DFT results

w-GaN:Sc with Sc at 8.33% of cation sites, (0001) film, ε_xx = ε_yy = +2%, single SQS cell (Ga44Sc4N48) | r2SCAN+rVV10 | mean Born effective charge of Ga (perpendicular to c): 2.68 e | mean Born effective charge of Ga (along c): 2.79 e | mean Born effective charge of Sc (perpendicular to c): 2.95 e | mean Born effective charge of Sc (along c): 3.35 e | mean Born effective charge of N (perpendicular to c): -2.70 e | mean Born effective charge of N (along c): -2.84 e
Y-doped, O-deficient tetragonal Hf0.5Zr0.5O2 (P42/nmc) with Y on 6.25% of cation sites and compensating vacancies on 1.56% of O sites, epitaxially strained to the (111) plane of the polar phase at -1% biaxial strain, in its own lowest-energy orientation, single Hf15Zr15Y2O63 SQS | r2SCAN (remark: the same calculation in r2SCAN+rVV10 missed its lab check; the tetragonal cell is distorted, and is tetragonal only on average) | mean static permittivity (at fixed strain): 33.7 | static permittivity normal to the film (at fixed strain, with its fourfold axis at about 55° to the film's normal): 32.0 | lowest principal static permittivity (at fixed strain): 20.8 | middle principal static permittivity (at fixed strain): 35.9 | highest principal static permittivity (at fixed strain): 44.5
initially clean Cu(110) surface with Cl at a coverage of 8.4 × 10¹⁴ cm⁻², recoil ejection of Cl from the surface, outermost Cl atom with 2 Cl-Cu bonds to the surface, recoil along the outward surface normal, 0.72 nm² cell, 0 K | PBEsol on r2SCAN geometries (remark: the same calculation in r2SCAN missed its lab check on differences between elements' cohesive energies) | frozen-atom removal energy (to take neutral Cl far away with every atom frozen): 3.72 eV
Al3 Ru2 (I4/mmm), N_i migration, along the fastest diffusion direction, in the (001) plane | PBEsol + harmonic transition-state theory on rescaled r2SCAN geometries and vibrations (remark: not checked against measurements; reaching this path from the most stable site may cost more) | log10 of the diffusivity in m²/s (100 °C): -22.9 | log10 of the diffusivity in m²/s (400 °C): -15.4 | log10 of the diffusivity in m²/s (800 °C): -12.0 | activation energy of diffusion (Arrhenius slope at 400 °C): 1.24 eV | log10 of the diffusion prefactor D0 in m²/s (400 °C): -6.2
disilicon dinitride oxide (Cmc2_1), B dopant on a Si site, most stable geometry for each charge state | HSE06 (remark: not checked against measurements) | relaxation volume (charge -1, Fermi level at the valence band top): -7.0 Å³ | relaxation volume (charge -1, Fermi level at the conduction band bottom): -16.3 Å³ | slope of the formation energy with tensile biaxial strain in the (001) plane (charge -1, Fermi level at the valence band top): 106 meV/% | slope of the formation energy with tensile strain under uniaxial stress along [100] (charge -1, Fermi level at the valence band top): 26 meV/%
gas-phase reaction GaH3(NH3) → GaH3 + NH3 | r2SCAN-D4//PBE0-D3(BJ) (remark: this method missed its lab check) | bond dissociation enthalpy at 298 K: 89.9 kJ/mol
c-ZrO2 (111) slab in vacuum (Fm-3m, 5 cation layers), at -3% biaxial strain, bare, held to its symmetry | r2SCAN+rVV10 (remark: the same calculation in HSE06 missed its lab check; keeps its phase only while its symmetry is held; the k-mesh can miss a band edge) | ionisation energy (from the bulk band edge, mean of both faces): 7.47 eV
cobalt (Fm-3m), H_i migration, FM, no tunneling correction, at 1 bar H2, dilute limit, compound formation neglected | PBEsol + harmonic transition-state theory on rescaled RPBE geometries and vibrations (remark: the same calculation in RPBE missed its lab check on activation energies; beyond the dilute limit, so only a formal value) | log10 of the permeability in atoms/(m s) (100 °C): 13.1
gas-phase dissociation AuMe(PMe3) → Au(PMe3) + CH3 | ωB97M-V//ωB97X-D3(BJ) (remark: not checked against measurements) | bond dissociation energy at 0 K: 3.28 eV
HF2⁻ attack on Si(OH)2F-H in water leading to Si–H cleavage, associative attack at 1 molar etchant, with 3 more water molecules included explicitly | ωB97M-V/SMD//B3LYP-D4 (remark: this method missed its lab check) | gas-phase electronic part of the Gibbs energy barrier at 25 °C: -57.0 kJ/mol | continuum solvation part of the Gibbs energy barrier at 25 °C: 50.4 kJ/mol | zero-point part of the Gibbs energy barrier at 25 °C: 7.0 kJ/mol | thermal enthalpy part of the Gibbs energy barrier at 25 °C: -2.5 kJ/mol | entropic (-TΔS) part of the Gibbs energy barrier at 25 °C: 56.4 kJ/mol
rutile GeO2 (P42/mnm), N on O's site, charge -1, no free-carrier scattering, averaged over directions | r2SCAN + T-matrix and Boltzmann transport (remark: this method missed its lab check on dopants that give free carriers; the defect's scattering is probably a little low) | lattice thermal conductivity at 300 K (1e17 defects/cm³): 53.5 W/(m K) | lattice thermal conductivity at 300 K (1e18 defects/cm³): 53.5 W/(m K) | lattice thermal conductivity at 300 K (1e19 defects/cm³): 53.3 W/(m K) | lattice thermal conductivity at 300 K (1e20 defects/cm³): 51.3 W/(m K) | lattice thermal conductivity at 300 K (1e21 defects/cm³): 40.5 W/(m K)
oxygen vacancy (V_O) close to the interface between amorphous HfO2 and amorphous SiO2, 0.3 Å into the amorphous HfO2 from interface 1, total charge 0, reaction: the O vacancy + H2 → 2 H on its cations | r2SCAN+rVV10 (remark: one path at one site in one model; the H2 is bound to the site; not checked against measurements) | energy of the transition state relative to the neutral site alone and H2 in the gas: 0.61 eV | energy of the final state relative to the neutral site alone and H2 in the gas: -0.76 eV
Cu1 In1 Pt2 (P4/mmm) | r2SCAN + Boltzmann transport (remark: this method missed its lab check) | electron mean free path at 295 K, as ρλ over the phonon-limited resistivity (along a): 20.6 nm | electron mean free path at 295 K, as ρλ over the phonon-limited resistivity (along c): 21.7 nm | current-weighted electron mean free path at 295 K (along a): 21.9 nm | current-weighted electron mean free path at 295 K (along c): 23.1 nm
elementary step cyclo[C(C(C)(CH2))CCC(CH3)(O)CHCH]* + O* -> cyclo[C(C(C)(CH))CCC(CH3)(O)CHCH]* + OH* on the Ru(10-11) surface | r2SCAN+rVV10//rev-vdW-DF2 (remark: not checked against measurements) | reaction energy (each species adsorbed separately): 0.59 eV
amorphous In-Zn mixed oxide with a molar In-to-Zn ratio of 1:3, O atom (bonded to 4 Zn; 2.91 Å from the defect) at an O vacancy holding two H (charge +2; as one H on metal and a hydroxyl; the missing O was bonded to 3 In and 1 Zn; nearest metals Zn at 2.1 Å, In at 2.1 Å, In at 2.2 Å, In at 2.7 Å and Zn at 2.8 Å) | HSE06 on r2SCAN geometries (remark: such values missed their lab check; a learned potential made the glass; the sign means little, as η is near 1) | quadrupole coupling C_Q of ¹⁷O: -2.46 MHz
Si dangling bond backed by two Si and one Ge near the SiO2/Si0.5Ge0.5(001) interface, with the Si0.5Ge0.5 strained to Si, in the Si0.5Ge0.5, 0.8 Å away from interface 2 | HISS (remark: one site in one model; one charge is only metastable; the same calculation in HSE06 failed its lab check on Si and SiC) | transition level above valence band of Si0.5Ge0.5 (+1/0): -0.41 eV
STO (Pm-3m), cubic perovskite structure, in tension along [111], other stresses relaxed | PBEsol (remark: in r2SCAN the structure is unstable, or nearly so, even before it's strained) | true tensile stress (at 1% tensile strain): 2.81 GPa | true tensile stress (at 2.5% tensile strain): 6.81 GPa | true tensile stress (at 5% tensile strain): 13.1 GPa | true tensile stress (at 7.5% tensile strain): 18.8 GPa | true tensile stress (at 10% tensile strain): 24.0 GPa | true tensile stress (at 12.5% tensile strain): 28.8 GPa
amorphous InGaZnO4, Ga atom (with a share of the trapped electrons; neighbours O at 1.87, 1.92 and 1.96 Å; nearest metal Zn at 2.35 Å; 2.56 Å from the defect) at interstitial H (charge -1; as a hydroxyl; nearest metals Zn at 2.3 Å, Zn at 2.5 Å, Ga at 2.6 Å, Zn at 2.6 Å and Ga at 2.7 Å) | r2SCAN (remark: not checked against measurements; a learned potential made the glass; metals trap two of the electrons, and in HSE06 such forms are almost never as stable as charge +1; without the cell's charged background, about 0.2 eV higher per unit of positive charge; with the core hole its sign may differ) | initial-state Ga 1s binding-energy shift (relative to its element's mean in the defect-free film): -0.11 eV | initial-state Ga 1s binding-energy shift (relative to the same atom without the defect): 0.33 eV
single gas-phase pair of neutral Ar and Cd atoms, state: lowest found, energy reference: free atoms | scalar-relativistic r2SCAN (remark: not checked against measurements) | interaction energy (3.5 Å apart): 0.026 eV
non-crystalline SiO2 with 4.1 surface OH groups per square nanometer, reaction O-H* + Si(NCO)4 → O-Si(NCO)3* + HNCO, 1.45 nm² supercell, gas pressure 10 Pa | transition-state theory on r2SCAN+rVV10 (remark: this method missed its lab check on sticking probabilities; one patch of a glass that a learned potential made; the slab has a lower form) | log10 of the reverse rate constant in s⁻¹ (250 °C): 0.6 | log10 of the reaction probability per collision (250 °C): -9.5
wurtzite gallium nitride, F-F pair (F_i–F_i), charge -1, spin 1/2, about Cs symmetry, nucleus: F with 1 Ga at 1.92 Å, part of the defect, 2.28 Å from the atom with the most spin, mean of 2 alike | PBEsol on HSE06 geometries | net spin on the atom (in its Voronoi cell): 0.044 electrons
near-interface N dangling bond back-bonded to two Si for Si3N4 on polar GaN faces, 1.8 Å into the amorphous Si3N4 from interface 2, the N face, (000-1), of GaN against Si3N4, total charge 0, reaction: among the atoms of N• + H2, a step that breaks N-H and N-H and forms N-H | HISS (remark: one path at one site in one model; an end point may not be fully relaxed; the products have a lower arrangement; not checked against measurements) | energy of the final state relative to the neutral dangling bond alone and H2 in the gas: 0.02 eV
zinc-blende indium phosphide (F-43m), Cl dopant on a P site, q = +2, defect density 1×10²⁰ cm⁻³, without phonon-carrier scattering | HSE06 (partly with r2SCAN force constants) + T-matrix and Boltzmann transport (remark: the same calculation in r2SCAN missed its lab check on dopants that give free carriers; the defect's scattering is probably a little low) | lattice thermal conductivity at 300 K (free paths limited by boundaries to 20 nm): 3.58 W/(m K) | lattice thermal conductivity at 300 K (free paths limited by boundaries to 100 nm): 6.77 W/(m K) | lattice thermal conductivity at 300 K (free paths limited by boundaries to 1000 nm): 11.4 W/(m K)
bare amorphous HfO2, surface Hf atom (bonded to 6 O; 2.1 Å below the surface's top heavy atom) | HSE06 ΔSCF on r2SCAN+rVV10 geometries (remark: its lab check passed, but had no case like this; one small patch, and a learned potential made the glass; its calibration, in a metal, may not carry over; less sure for a transition metal in a compound) | core-level Hf 4f7/2 binding energy (from the vacuum level, calibrated to one measured line): 22.16 eV
gas-phase dissociation Co(C2Me2)(CO)(NO) → Co(CO)(NO) + MeC≡CMe, C2Me2: 2-butyne | PBE0-D3(BJ)//ωB97X-D3(BJ) (remark: not checked against measurements) | bond dissociation energy at 0 K: 1.72 eV
gaseous ZrCpH2⁻, triplet, anion of: (cyclopentadienyl)dihydridozirconium | ωB97X-D3(BJ) | shortest Zr-C distance (center to ligand): 2.439 Å | longest Zr-C distance (center to ligand): 2.535 Å | shortest Zr-H distance (center to ligand): 1.974 Å | longest Zr-H distance (center to ligand): 2.004 Å | smallest Cp-Zr-H angle: 114 degrees | largest Cp-Zr-H angle: 135 degrees
a-Al2O3, surface OH number density = 7.2 per nm², etch step *Al + *OH + HCl(g) → *Al-Cl + H2O(g) (HCl turning OH into H2O), A = 1.11 nm² per surface cell | r2SCAN+rVV10 (remark: not checked against measurements; a higher saddle may lie on the way; one patch of a glass that a learned potential made; the saddle covers only a later part of the step; the saddle covers only part of the step; the surface is metastable, as it has a lower form) | reverse barrier (from the adsorbed products): 0.30 eV
(Sc, Nb) co-doped monoclinic ZrO2 (P21/c) with 6.25% Sc and 6.25% Nb on the cation sites, fully relaxed Zr28Sc2Nb2O64 supercell, one special quasi-random structure | r2SCAN+rVV10 | mean Bader charge of Sc: 2.13 e | mean Bader charge of Zr: 2.68 e | mean Bader charge of Nb: 2.88 e | mean Bader charge of O: -1.33 e
cubic indium(III) oxide, F-H pair (F_i–H_i), charge +1, spin 1/2, about C1 symmetry, nucleus: O with 4 In at 2.22 to 2.27 Å and 1 O at 2.45 Å, with the most spin | HSE06 (remark: the defect's images may have set the spin's place) | net p spin on the atom (in its PAW sphere): 0.389 electrons
lone Li atom on a free-standing 1H-MoS2 sheet, one layer thick, with Re substituting for one Mo, at its final position after adsorption | r2SCAN+rVV10 (remark: this method missed its lab check) | distance from the sheet's mid-plane: 3.01 Å
rutile TiO2 with 2 V for Ti and 2 N for O in 8 formula units, lowest arrangement found, stress-free, space group P1, the ideal rutile cell's axes a ≤ b, single domain at 0 K and fixed strain | LDA (remark: the same calculation in r2SCAN+rVV10 missed its lab check; the cell is polar, so this may be a frozen ferroelectric's response; undoped rutile TiO2 comes out much too soft) | permittivity between fields of ±1 MV/cm (along c): 97.5 | polarization induced by 1 MV/cm (along c, in the stiffer sense): 7.10 μC/cm² | energy density stored at 1 MV/cm (along c, in the stiffer sense): 3.39 J/cm³ | polarization induced by 1 MV/cm (along c, in the softer sense): 9.98 μC/cm² | energy density stored at 1 MV/cm (along c, in the softer sense): 5.33 J/cm³
aqueous conversion of [Y(SO4)(H2O)7]⁺ (square antiprismatic, singlet, ligand bound by 1 sulfuryl O) to [Y(SO4)(H2O)8]⁺ (tricapped trigonal prismatic, singlet, ligand bound by 1 sulfuryl O), balanced by liquid water; ligand, in any protonation state: sulfate | PBE0-D3(BJ)/SMD//B3LYP-D4 with no outer waters (remark: not checked against measurements) | standard Gibbs energy change at 25 °C: 18.5 kJ/mol